Calculated properties

Within r²SCAN+rVV10, BCl3 on Si(111) terminated by one OH group per surface Si atom (coverage 0.87 per nm², intact) (remark: an idealized termination; a bond of the surface opens) is found to have a shortest bond from adsorbate B to surface O of 1.37 Å, a shortest hydrogen bond (O-H···Cl, from the surface's H to the acceptor) of 1.96 Å and a largest change in B-Cl bond length on adsorption of 0.257 Å.